{"formula": "Tm₇TiTa₈C₁₆", "sg": "P1̄", "xc": "DFT (r2SCAN)", "remark": "4f moments left out", "net magnetic moment [μB/atom]": 0.0}
{"formula": "Cu₃AsTe₄", "sg": "I4̄2m", "xc": "DFT (r2SCAN)", "net magnetic moment [μB/atom]": 0.0}
{"formula": "YPtBi", "sg": "F4̄3m", "xc": "r²SCAN+rVV10", "net magnetic moment [μB/atom]": 0.0}
{"formula": "CoPt₇", "sg": "Fm3̄m", "xc": "DFT (r2SCAN)", "net magnetic moment [μB/atom]": 0.6}
{"formula": "ordered ZnSe₀.₅S₀.₅", "sg": "P4̄m2", "xc": "DFT (PBEsol)", "net magnetic moment [μB/atom]": 0.0}
{"formula": "CaPb₂", "sg": "C2/m", "xc": "r²SCAN+rVV10", "net magnetic moment [μB/atom]": 0.0}
{"formula": "Sc₅SiTe₄", "sg": "R3̄m", "xc": "r²SCAN+rVV10", "net magnetic moment [μB/atom]": 0.0}
{"formula": "Hf₃InC₂ MAX phase", "xc": "DFT (r2SCAN)", "net magnetic moment [μB/atom]": 0.0}
{"formula": "Zn3O(SO4)2", "sg": "P21/m", "xc": "DFT (r2SCAN)", "net magnetic moment [μB/atom]": 0.0}
{"formula": "CaIrZn₃", "sg": "Pnma", "xc": "DFT (r2SCAN)", "net magnetic moment [μB/atom]": 0.0}
{"formula": "Li₂₄RuNb₇O₃₂", "sg": "R3m", "xc": "PBE0", "remark": "the magnetic order is undecided", "net magnetic moment [μB/atom]": 0.0}
{"formula": "Pd₇MoSe₁₆", "sg": "R3̄", "xc": "r²SCAN+rVV10", "net magnetic moment [μB/atom]": 0.0}
{"formula": "NpRh₂Cu", "sg": "P4/mmm", "xc": "DFT (r2SCAN)", "net magnetic moment [μB/atom]": 0.0}
{"formula": "M-SbOF", "xc": "HSE06+D3", "net magnetic moment [μB/atom]": 0.0}
{"formula": "ordered MgTe₀.₂₅Se₀.₇₅", "sg": "Pmn2₁", "xc": "r²SCAN+rVV10", "net magnetic moment [μB/atom]": 0.0}
{"formula": "Sb₃AsTe₃", "sg": "R3m", "xc": "r²SCAN+rVV10", "net magnetic moment [μB/atom]": 0.0}
{"formula": "BaAg₃Ga₂", "sg": "Cmcm", "xc": "DFT (r2SCAN)", "net magnetic moment [μB/atom]": 0.0}
{"formula": "Cr₄ZnGaC₂", "sg": "P6̄m2", "xc": "DFT (r2SCAN)", "remark": "the magnetic order is undecided", "net magnetic moment [μB/atom]": 0.1}
{"formula": "FeSi-type RuSi", "sg": "P213", "xc": "hybrid DFT (HSE06)", "net magnetic moment [μB/atom]": 0.0}
{"formula": "Rh₂Al₅", "sg": "P6₃/mmc", "xc": "DFT (r2SCAN)", "net magnetic moment [μB/atom]": 0.0}
{"formula": "Bi₇TaSb₂₄Se₄₈", "sg": "Cm", "xc": "r²SCAN+rVV10", "remark": "the magnetic order is undecided", "net magnetic moment [μB/atom]": 0.0}
{"formula": "PbMgF₆", "sg": "R3̄", "xc": "DFT (r2SCAN)", "net magnetic moment [μB/atom]": 0.0}
{"formula": "Sc₆MgIr₅", "sg": "Immm", "xc": "DFT (r2SCAN)", "net magnetic moment [μB/atom]": 0.0}
{"formula": "inverse spinel MgFe₂O₄", "sg": "Imma", "experimental value": "MgFe2O4 (spinel, Fd-3m): saturation moment per atom = 0.157 μB", "xc": "hybrid DFT (HSE06)", "net magnetic moment [μB/atom]": 0.0}
{"formula": "Ti₃SnN₂", "sg": "P6₃/mmc", "xc": "DFT (PBEsol)", "net magnetic moment [μB/atom]": 0.0}
{"formula": "Gd₂TiO₅", "sg": "Pnma", "xc": "DFT (r2SCAN)", "remark": "the magnetic order is undecided", "net magnetic moment [μB/atom]": 0.0}
{"formula": "KGd(CO3)2", "sg": "C2/c", "xc": "r²SCAN+rVV10", "remark": "the magnetic order is undecided", "net magnetic moment [μB/atom]": 0.0}
{"formula": "PtGaSe", "sg": "Pca2₁", "xc": "DFT (r2SCAN)", "net magnetic moment [μB/atom]": 0.0}
{"formula": "Th₃Al₄", "sg": "Immm", "xc": "r²SCAN+rVV10", "remark": "the magnetic order is undecided", "net magnetic moment [μB/atom]": 0.2}
{"formula": "YMg₈Cu₄", "sg": "I4/mmm", "xc": "DFT (r2SCAN)", "net magnetic moment [μB/atom]": 0.0}
{"formula": "Mg₁₅Sn", "sg": "P6̄m2", "xc": "DFT (r2SCAN)", "net magnetic moment [μB/atom]": 0.0}
{"formula": "La₃Cu₄Sn₄", "sg": "Immm", "xc": "DFT (r2SCAN)", "net magnetic moment [μB/atom]": 0.0}